First-principles data

Calculations on a (10-11) slab of Ca2Rh3Si [R-3m] with r²SCAN yield a work function of 2.59 eV.
With r²SCAN, we obtain for a (111) slab of cobalt monoboride (CoB) [Cmcm] (NM calculation) a work function of 5.33 eV.
Calculations on a (201) slab of PrPt2Zn4 [P4_2/mnm] with r²SCAN yield a work function of 3.84 eV.
With r²SCAN, we obtain for a (20-21) slab of MnBe2 [P6_3/mmc] a work function of 4.64 eV.